NiBa in #194 (same cell size and shape as BaPt) was studied in MACE-MPA-0 (machine-learned potential) (remark: without LO-TO splitting), where its highest-frequency Γ mode without LO–TO splitting equals 102 cm⁻¹.
TiSTe in #187 (P = 1.5 GPa) was studied in rVV10, where its D(E) averaged from about 0.2 eV below to about 0.2 eV above E_F equals 0.819 states/eV per atom, its spin polarization near E_F equals 23.44 % and its largest local spin magnetic moment μ_spin equals 0.161 μ_B.
Within r2SCAN+D4, Cu2InGaSe4 in I-4 is found to have a mean electronic dielectric constant ε_∞ of 7.024 and a n_∞ (orientational average) of 2.650.
ordered Na0.5Li0.5BeBi in #164 was studied in DFT (PBEsol), where its electron effective mass m* equals 0.27 m0.
Within WC, CoSc4 in #87 (ε_biax = +1% in the (100) plane) is found to have a D(E) averaged from about 0.2 eV below to about 0.2 eV above E_F of 1.251 states/eV per atom.
K2Ga2S3Te in P3m1 (at 1 GPa) was studied in optB88-vdW, where its atomic volume equals 29.6 Å³/atom.
Within DFT (PBEsol), SrBa2S3 in #164 is found to have a calculated energy band gap of 2.06 eV.
Ga2Ni2RuCuTa2 in #21 was studied in PET-OMat-S (machine-learned potential), where its G_H equals 38.33 GPa, its polycrystalline Young's modulus (Hill) equals 107.7 GPa, its ν_VRH equals 0.405, its polycrystalline longitudinal sound velocity equals 4.544 km s⁻¹, its isotropic aggregate V_S equals 1.820 km s⁻¹ and its Θ_D (elastic) equals 254.3 K.
Within r2SCAN meta-GGA, Co4Al3Si4 in #217 is found to have an atomic volume of 13.9 Å³/atom.
ScTlF6 in #148 (P = 15 GPa) was studied in DFT-LDA (remark: doubtful: it relaxed to a cell whose proportions differ from the given one's by over 8%), where its softest optical mode frequency at q = 0 (negative if unstable) equals -46.92 cm⁻¹.
Within r2SCAN meta-GGA, Sr4SbCl5 in #71 is found to have a static relative permittivity of 8.5.
Within HSE06 hybrid DFT, Cu2CoSnS4 in I-42m (remark: not the ground state) is found to have a calculated energy band gap of 1.36 eV.
ZrIr2SSe5 in Cm (at 4.5 GPa) was studied in rVV10, where its atomic volume equals 20.4 Å³/atom.
FeV2 in #164 (P = 7.5 GPa) was studied in DFT (PBEsol), where its softest optical mode frequency at q = 0 (negative if unstable) equals 250.7 cm⁻¹.
Within GLLB-SC, ordered SiTe1.5S0.5 in #5 is found to have an electron effective mass m* of 0.76 m0.
Within r2SCAN meta-GGA, Zn5MgS3Se3 in #156 (ε_biax = +2.4% in the (0001) plane) is found to have an E_strained − E_unstrained of 10.08 meV atom⁻¹ and an average in-plane stress (tensile positive) of 2.999 GPa.